DFT results

Compound	Symmetry	System	Method	Result
ZrAu3	Pmmn	(021) surface	r²SCAN	H adsorption energy (r2SCAN) -0.27 eV; Cl adsorption energy (r2SCAN) -2.13 eV; E_ads(H) − E_ads(Cl) (r2SCAN) 1.86 eV
orthorhombic osmium disulfide (101) surface	Pnnm, No. 58	-	r²SCAN	ionization energy 4.8 eV
hexagonal ScCuSi	P-62m, No. 189	-	r²SCAN	mean formation energy of a set of vacancies 1.95 eV
tetragonal SbTe3	P4/mmm, No. 123	-	r2SCAN+rVV10	B_0 58 GPa